Simulation summary

formula  system  functional  remark  result
amorphous SiO$_2$ with an OH coverage of 4.1 nm⁻²  etch step (*O)3Si(OH) + HF(g) + HF(g) → (*O)2SiF(OH) + *OH + HF(g) (HF breaking the Si-O back bond, with a second HF as the proton's relay), at a site where one Si atom starts bonded to O at 1.59, O at 1.61, O at 1.64, O at 1.65 Å, 1.45 nm² cell  HSE06-D3(BJ)//r2SCAN+rVV10  not checked against measurements; one patch of a glass that a learned potential made; one site of one small amorphous model; the surface is metastable, as it has a lower form  initial-state coadsorption energy E$_{coads}$ for both molecules (negative values indicate binding) -1.22 eV; reaction energy at infinite separation of both reactants and products -0.05 eV; E$_{rxn}$ at the best site found, isolated reactants to isolated products -1.36 eV; reaction energy before product desorption, relative to the separated reactants -0.35 eV
F-Si(100) surface (2×1, 1 F on each dimer atom)  etch step (*Si)2(*SiF)SiF + H2O(g) + H2O(g) → (*Si)2(*SiF)Si(OH) + HF(g) + H2O(g) (H2O replacing F, with a second H2O as the proton's relay), 1.18 nm² cell  HSE06-D3(BJ)//r2SCAN+rVV10 with a CCSD(T) cluster correction  not checked against measurements  E(slab with both reactants co-adsorbed) − E(slab) − ΣE(isolated molecules) -1.00 eV; energy of reaction for infinitely separated reactants and products 0.27 eV; energy of the adsorbed products relative to the separated reactants -0.67 eV; combined desorption energy of the two volatile products 0.94 eV